Simulation summary

| crystal | case | method | remark | result |
|---|---|---|---|---|
| bare Rh(111) | band of the antisymmetric C-H stretch of CH3 bonded to Al (2 modes per cell) at the reacting site before the step Cl* + AlMe2* → AlMe2Cl (earlier: AlMe2Cl monomer dissociates at its bond to Cl), 1.0 nm² cell | rev-vdW-DF2 | such values missed their lab check in r2SCAN+rVV10 | harmonic wavenumber (intensity-weighted mean) 3018 cm-1 |
| wurtzite GaN | B replacing Ga next to a Ga vacancy, charge -2, C1 symmetry, local vibrational mode: the highest of 5 found about its light atoms | r²SCAN | the defect has a further local mode, which wasn't calculated | harmonic wavenumber 806 cm-1; harmonic wavenumber (¹⁰B in place of ¹¹B at the defect's B) 827 cm-1; harmonic wavenumber (¹⁵N in place of ¹⁴N at an N 1.59 Å from the defect's B) 802 cm-1 |
| β-Si3N4(0001) (NH2: 6.0 nm⁻², NH: 6.0 nm⁻²) | band of the symmetric N-C stretch of CH3 bonded to N (3 modes per cell) at the reacting site after the step N-H* + Hf(NMe2)4 → N-Hf(NMe2)3* + HNMe2, 1.5 nm² surface cell | r2SCAN+rVV10 | such values missed their lab check in r2SCAN+rVV10; the product may have lower forms | harmonic wavenumber (intensity-weighted mean) 971 cm-1; harmonic wavenumber with D in place of H 834 cm-1 |
| otherwise H-covered Ge(110) | band of the bend of GeH bonded to three Ge (4 modes per cell) beside the reacting site before the step B2H6(g) → BH3* + BH3(g) (at two bonded surface atoms (bare Ge and bare Ge)), 1.4 nm² cell | rev-vdW-DF2 | - | harmonic wavenumber (intensity-weighted mean) 543 cm-1 |
| (2×1) reconstruction of clean Si(001) | band of the Ge-H stretch of GeH bonded to three Si (one mode per cell) at the reacting site after the step H2O(g) → OH* + H* (at neighbouring atoms of two dimers in one row (bare Ge and bare Ge)), 2.4 nm² surface cell | GGA-PBEsol | the product may have lower forms | harmonic wavenumber 2035 cm-1 |
| cubic In2O3 | C replacing O next to Ga replacing In, charge +4, C1 symmetry, further mode above the host's phonon bands: the 2nd highest of 5 calculated, largest on an O with 1 Ga and 3 In as neighbours | r²SCAN | the defect has a further local mode, which wasn't calculated | harmonic wavenumber 680 cm-1 |
| bare W(110) surface | band of the antisymmetric Ru-C stretch of CH2 bonded to C and Ru (mixed with the skeletal bend at C bonded to three C and Ru; torsion of CH3 bonded to C; 2 modes per cell) at the reacting site after the step Ru(dmbd)(CO)3 → Ru(dmbd)(CO)2* + CO* (dmbd = 2,3-dimethylbutadiene), 1.1 nm² surface cell | GGA-PBEsol | such values missed their lab check in r2SCAN+rVV10; the product may have lower forms | harmonic wavenumber (intensity-weighted mean) 328 cm-1 |
| α-cristobalite SiO2(101) with a single-silanol density of 4.9 nm⁻² | band of the torsion of OH bonded to Si (the lower in wavenumber of 2 such; one mode per cell) at the reacting site after the step O-H* + SiMe3(NEt2) → O-SiMe2(NEt2)* + CH4, 1.6 nm² surface cell | r2SCAN+rVV10 | such values missed their lab check in r2SCAN+rVV10; the product may have lower forms; less sure, as it couples to atoms that were held | harmonic wavenumber 611 cm-1; harmonic wavenumber with D in place of H 440 cm-1 |